* Y2GeTe (R-3m): r2SCAN+rVV10 elastic constant C11 122 GPa, elastic constant C12 33.9 GPa, elastic constant C13 42.7 GPa, elastic constant C33 111 GPa, elastic constant C44 54.7 GPa, elastic constant C14 17.2 GPa
* triclinic MgMn5FeO12 (P1): r2SCAN+U+rVV10 elastic constant C24 0.2 GPa, elastic constant C25 4.4 GPa, elastic constant C26 1.7 GPa, elastic constant C34 -0.3 GPa, elastic constant C35 -0.1 GPa, elastic constant C36 0.3 GPa
* tetragonal BaFe4Sb2O12 (I4/m): r2SCAN+U (remark: elastically unstable) elastic constant C11 161 GPa, elastic constant C12 133 GPa, elastic constant C13 91.8 GPa, elastic constant C33 311 GPa, elastic constant C44 66.5 GPa, elastic constant C66 47.0 GPa
* monoclinic NbSbO5 (C2/c): r2SCAN elastic constant C46 3.5 GPa
* monoclinic La2Cu(SeO3)4 (P2_1/c): r2SCAN elastic constant C44 29.8 GPa, elastic constant C55 20.4 GPa, elastic constant C66 16.4 GPa, elastic constant C15 -12.6 GPa, elastic constant C25 -5.9 GPa, elastic constant C35 -1.5 GPa
* NaLiB2N2H10 (P-1): r2SCAN+rVV10 elastic constant C45 -2.2 GPa, elastic constant C46 -1.2 GPa, elastic constant C56 -2.2 GPa
* orthorhombic LaFe2B6 (Immm): r2SCAN elastic constant C44 203 GPa, elastic constant C55 179 GPa, elastic constant C66 184 GPa
* orthorhombic RbOH (Cmc2_1): r2SCAN elastic constant C11 51.0 GPa, elastic constant C12 10.4 GPa, elastic constant C13 20.7 GPa, elastic constant C22 41.3 GPa, elastic constant C23 19.6 GPa, elastic constant C33 42.2 GPa
* trigonal Ca2Ga6Al (P-3m1): r2SCAN elastic constant C11 102 GPa, elastic constant C12 41.6 GPa, elastic constant C13 34.1 GPa, elastic constant C33 130 GPa, elastic constant C44 32.8 GPa, elastic constant C14 -7.4 GPa
* monoclinic Sr2Cu3Ga2 (C2/m): r2SCAN elastic constant C11 98.6 GPa, elastic constant C12 35.8 GPa, elastic constant C13 22.1 GPa, elastic constant C22 92.5 GPa, elastic constant C23 43.2 GPa, elastic constant C33 107 GPa
* orthorhombic FeNi3B2 (Fmm2): r2SCAN elastic constant C11 372 GPa, elastic constant C12 188 GPa, elastic constant C13 196 GPa, elastic constant C22 388 GPa, elastic constant C23 159 GPa, elastic constant C33 479 GPa
* Ti2VS6 (P-1): r2SCAN+rVV10 elastic constant C44 42.2 GPa, elastic constant C55 30.1 GPa, elastic constant C66 29.6 GPa, elastic constant C14 -6.6 GPa, elastic constant C15 8.8 GPa, elastic constant C16 -6.8 GPa
* orthorhombic SrAg2HfF8 (Pmmm): r2SCAN elastic constant C44 15.9 GPa, elastic constant C55 28.3 GPa, elastic constant C66 13.6 GPa
* orthorhombic BaLaMg10 (Pmmm): r2SCAN elastic constant C44 17.7 GPa, elastic constant C55 26.6 GPa, elastic constant C66 27.8 GPa
* tetragonal BiSn4Te5 (I4/m): r2SCAN+rVV10 (remark: elastically unstable) elastic constant C16 19.8 GPa
* orthorhombic Rh5CuAl6 (Immm): r2SCAN elastic constant C44 116 GPa, elastic constant C55 34.9 GPa, elastic constant C66 121 GPa